First-principles data

Ti3GeN2 [P63/mmc] | r2SCAN | C11: 353 GPa | C12: 116 GPa | C13: 147 GPa | C33: 368 GPa | C44: 144 GPa
Rb₂Sr₂NpO₆ [C2/m, #12] | r2SCAN | electron effective mass along a: 17 mₑ | conduction-band effective mass along b: 30 mₑ | effective mass of electrons along the ab-plane normal: 45 mₑ
PbGdF₅ [C2/c, #15] | r2SCAN shifted to the HSE06 gap | refractive index extrapolated to infinite wavelength: 1.72 | electronic dielectric constant: 2.95 | real refractive index (589 nm): 1.74 | long-wavelength birefringence: 0.020 | 589 nm birefringence: 0.021 | V-number: 52
Rh₂Cu₅ [C2/c, #15] | r2SCAN | electron occupation of the 4d subshell per rhodium atom: 8.5 | occupied Rh 4d band centre relative to E_F: -2.39 eV | electron occupation of the 3d subshell per copper atom: 9.7 | occupied Cu 3d band centre relative to E_F: -2.74 eV
RaMgBiH [P3m1, #156] | r2SCAN shifted to the HSE06 gap+SOC | refractive index extrapolated to infinite wavelength: 2.99 | electronic dielectric constant: 8.95 | real refractive index (589 nm): 3.86 | long-wavelength birefringence: 0.292 | 589 nm birefringence: 0.557 | direct absorption edge (α = 1 μm⁻¹): 1.73 eV
Pd12CuAg3 [P4/mmm] | r2SCAN | plasma frequency: 5.68 eV | r.m.s. Fermi speed: 4.38 ×10⁵ m/s | ρ_0λ product: 8.55 ×10⁻¹⁶ Ω m² | ω_p,min: 5.46 eV | max. plasma freq.: 5.79 eV | ρ_0λ along the best axis: 8.24 ×10⁻¹⁶ Ω m²
Zr3Si [Pnma] | r2SCAN | theoretical bandgap: 0.00 eV; vs experiment: Zr3Si (Ti3P type, P42/n): band gap = 0 eV (a metal, no gap)
TiV₂Pt [P4₂/mmc, #131] | r2SCAN | average partial charge on titanium by Bader partitioning: 1.09 e | average partial charge on vanadium by Bader partitioning: 0.68 e | average partial charge on platinum by Bader partitioning: -2.44 e